Simulation summary

crystal; space group; case; theory; remark; result
MgPd4ScSn2; R-3m; -; HSE06 hybrid DFT; doubtful: it includes the strain energy of another functional's geometry; heat of formation -0.95 eV/atom
α-ZrNCl; Pmmn; sheet, 2 layers; CHGNet 0.3.0+D3(BJ) (machine-learned potential); -; cleavage energy 0.17 J m⁻²
half-Heusler PtSbTb; -; -; r2SCAN meta-GGA; -; mean atomic volume 23.9 Å³/atom
Sr2AuSb; P4/mmm; neutral Sr vacancy, 32-atom cell; AM05; -; DOS near EF (about ±0.4 eV) 0.355 states/eV per atom
Bi2S3Sb2Se3; Pmc21; -; r2SCAN+D3(BJ)+SOC; -; CBM effective mass 0.46 m0
Ba3Fe2O9Ru; P-3m1; -; r2SCAN meta-GGA; -; heat of formation -2.18 eV/atom
As2PSe6Sn6; C2/m; -; DFT-LDA; -; DOS near EF (about ±0.4 eV) 0.297 states/eV per atom
P4N6O; Pnnm; Se substituting for N (3-fold site), 1 in 24; r2SCAN meta-GGA; -; "cell spin magnetic moment 1 μ_B; maximum local spin moment 0.172 μ_B"
Mo2NbSe2Te4; P3m1; iodine replacing tellurium (site 3 of 4), 1 in 16; HSE06 hybrid DFT; doubtful: it includes the strain energy of another functional's geometry; substitution energy 0.72 eV
(11-20) AlH6Pr surface; R-3m; 12.6 Å film; HSE03; -; net magnetic moment μ 0.25 μ_B/atom
HfS3; P21/m; Ga substituting for Hf, 1 in 8; rVV10; -; substitution energy 4.60 eV
CdCu4Pb2Te8Zn; Amm2; -; PET-OMat-S (machine-learned potential); -; incompressibility 42 GPa
Br6CdMn2; -; selenium replacing bromine in a sheet, 1 in 24; r2SCAN+rVV10; -; "cell spin magnetic moment 39 μ_B; maximum local spin moment 4.604 μ_B"
Al4Ba2GeSi3; C222; antimony replacing silicon (5-fold site), 1 in 9; HSE06 hybrid DFT; -; DOS near EF (about ±0.4 eV) 0.294 states/eV per atom
(110) MoTa3W4 surface; P4/mmm; 4.5 Å film; HSE06 hybrid DFT; -; computed band gap 0.00 eV
(110) full-Heusler Co2GaMn surface; -; 6.0 Å film; DFT (PBEsol); -; "⟨dNN⟩ 2.385 angstrom; slab thickness between the outermost nuclei 4.251 angstrom; shortest nearest-neighbor distance 2.331 angstrom"